With rev-vdW-DF2, we obtain for MoO2I2 adsorbed on the Mo (321) facet a nearest-neighbor distance from adsorbate Mo to surface Mo of 2.59 Å, a nearest surface Mo distance from adsorbate I of 2.82 Å, a nearest surface Mo distance from adsorbate O of 1.98 Å, a longest molybdenum-iodine bond length in the adsorbate of 3.11 Å and a longest molybdenum-oxygen bond length in the adsorbate of 2.12 Å.